Simulation summary

| compound | symmetry | system | theory | result |
|---|---|---|---|---|
| MoRu₃Al₂ | P4/mmm | - | optPBE-vdW | electronic DOS in a window of about ±0.4 eV centered on the Fermi energy 0.684 states/eV per atom |
| CaAg₃B | P-6m2 | same cell size and shape as CaPt₃B | r²SCAN | ρλ figure of merit for c-axis transport 5.522 10⁻¹⁶ Ω m² |
| MnRh2Al3 | P4/mmm | -1.5% biaxial strain in the (001) plane | PBEsol | mean atomic volume 12.7 Å3/atom |
| Zr₂GeSi₂ | C2/c | - | r²SCAN | electronic DOS in a window of about ±0.2 eV centered on the Fermi energy 0.299 states/eV per atom |